DFT results

| Crystal | Space group | System | Functional | Remark | Result | lab value |
|---|---|---|---|---|---|---|
| L12 Fe3Ga | Pm-3m | +1.5% uniaxial strain along [111], other dimensions held | LDA (VWN) | - | density of states N(E) averaged over approximately EF ± 0.2 eV 0.617 states/eV per atom; Fermi velocity averaged over the Fermi surface 2.552 10⁵ m/s; electron spin polarization in an energy window around EF -1.81 %; largest single-site spin moment (m_max) 2.294 μ_B | unstrained Fe3Ga (Fm-3m): ordered moment = 2.18 μB (for Fe, 298 K, site D) |
| InSeO3F | P-1, no. 2 | using the ScSeO3F cell parameters | MN15 | - | absorption edge at α = 10 μm⁻¹ 7.122 eV; optical reflectance for 589 nm light 7.448 %; refractive index n (λ = 589 nm) 1.751; extinction coefficient k at 589 nm 0.000; refractive index n (λ = 193 nm) 2.090; extinction coefficient k at 193 nm 0.000 | - |
| SmMnGe | P4/nmm | on the lattice of SmMnSi | DFT (PBEsol) | - | average nearest-neighbor distance ⟨dNN⟩ 2.611 Å; mean bond length between the Ge site and its 4 nearest neighbours 2.433 Å | - |
| AlScY2N4 | Pmm2, no. 25 | - | HSE06 hybrid DFT | - | formation energy from the elements -1.63 eV/atom | - |
| double perovskite WCa3O6 | - | - | LC-ωPBE | - | absorption edge at α = 10 μm⁻¹ 10.43 eV; optical reflectance for 589 nm light 7.059 %; refractive index n (λ = 589 nm) 1.724; extinction coefficient k at 589 nm 0.000; refractive index n (λ = 193 nm) 1.840; extinction coefficient k at 193 nm 0.000 | - |
| TlAuS2 | Cmcm | on the lattice of KAuS2 | PBE0 | - | calculated minimum vertical band gap 2.464 eV | - |
| Mo5Al2C2N | R-3m | at 10 GPa | PET-OMAD-S (machine-learned potential) | - | cell volume per atom 11.8 Å³ per atom | - |
| Cu7ScO12 | Im-3, no. 204 | - | MACE-MPA-0 (machine-learned potential) | without LO-TO splitting | ω_max(Γ) 530 1/cm | - |